Calculated properties

Q: What does LDA give for antipolar orthorhombic (Pbca) Hf0.5Zr0.5O2 with Na on 6.25% of the cation sites and compensating vacancies on 4.69% of the O sites (stress-free, one quasi-random Hf15Zr15Na2O61 cell) (remark: not checked against measurements)?
A: The shortest edge of the pseudocubic cell is 4.964 Å, the middle edge of the pseudocubic cell is 5.065 Å and the longest edge of the pseudocubic cell is 5.184 Å.

Q: What does LDA give for polar orthorhombic (Pca21) HfO2 with Ti on 12.5% of the cation sites (clamped to the polar phase's (001) plane at +2% biaxial strain, in its own lowest orientation, one quasi-random Hf28Ti4O64 cell) (remark: not checked against measurements)?
A: The shortest edge of the pseudocubic cell is 4.885 Å, the middle edge of the pseudocubic cell is 5.036 Å and the longest edge of the pseudocubic cell is 5.259 Å.

Q: What does r2SCAN give for the P21/c monoclinic phase of Hf0.75Zr0.25O2 with Mg dopants at 6.25% of cation sites and charge-neutralizing O vacancies at 3.12% of sites (stress-free, one quasi-random Hf23Zr7Mg2O62 cell) (remark: not checked against measurements)?
A: The shortest edge of the pseudocubic cell is 5.130 Å, the middle edge of the pseudocubic cell is 5.161 Å and the longest edge of the pseudocubic cell is 5.300 Å.

Q: What does r2SCAN give for polar Pca2₁ Hf0.5Zr0.5O2 with cation-site fractions of 6.25% Al and 6.25% Ta (clamped to the polar phase's (001) plane at 0% biaxial strain, in its own lowest orientation, one quasi-random Hf14Zr14Al2Ta2O64 cell) (remark: not checked against measurements)?
A: The shortest edge of the pseudocubic cell is 5.010 Å, the middle edge of the pseudocubic cell is 5.053 Å and the longest edge of the pseudocubic cell is 5.274 Å.

Task: estimate the r2SCAN+rVV10 result for the antipolar Pbca phase of Hf0.5Zr0.5O2 with Sr substituted on 3.12% of the cation sites and 1.56% of the O sites vacant for charge compensation (clamped to the polar phase's (001) plane at +1% biaxial strain, in its own lowest orientation, one quasi-random Zr16Hf15SrO63 cell) (remark: not checked against measurements).
Answer: shortest edge of the pseudocubic cell 4.992 Å, middle edge of the pseudocubic cell 5.097 Å and longest edge of the pseudocubic cell 5.314 Å

Q: What does r2SCAN give for the P21/c monoclinic phase of Hf0.5Zr0.5O2 with Li dopants at 6.25% of cation sites and charge-neutralizing O vacancies at 4.69% of sites (stress-free, one quasi-random Hf15Zr15Li2O61 cell) (remark: not checked against measurements)?
A: The shortest edge of the pseudocubic cell is 5.142 Å, the middle edge of the pseudocubic cell is 5.169 Å and the longest edge of the pseudocubic cell is 5.313 Å.

Q: What does PBEsol give for co-substituted antipolar Pbca-HfO2 with Sc at a cation fraction of 6.25% and H at an anion fraction of 3.12% (stress-free, one quasi-random Hf30Sc2O62H2 cell) (remark: not checked against measurements)?
A: The shortest edge of the pseudocubic cell is 4.988 Å, the middle edge of the pseudocubic cell is 5.049 Å and the longest edge of the pseudocubic cell is 5.209 Å.

Q: What does r2SCAN give for Ca,Nb co-doped antipolar orthorhombic Pbca ZrO2 with 3.12% Ca and 6.25% Nb on the cation sites (stress-free, one quasi-random Zr29Nb2CaO64 cell) (remark: not checked against measurements)?
A: The shortest edge of the pseudocubic cell is 5.041 Å, the middle edge of the pseudocubic cell is 5.099 Å and the longest edge of the pseudocubic cell is 5.267 Å.

Task: estimate the r2SCAN+rVV10 result for tetragonal (P42/nmc) HfO2 with Y on 12.5% of the cation sites and compensating vacancies on 3.12% of the O sites, with the dopants filling adjacent cation planes in turn, normal to the polar phase's b axis (stress-free, Hf28Y4O62 cell) (remark: the tetragonal cell is distorted, and is tetragonal only on average).
Answer: shortest edge of the pseudocubic cell 5.105 Å, middle edge of the pseudocubic cell 5.111 Å and longest edge of the pseudocubic cell 5.135 Å